First-principles data

## Zn2Rh5Ti(100) surface in I4/mmm, no. 139, 5.9 Å film
PBEsol results
work function: 4.89 eV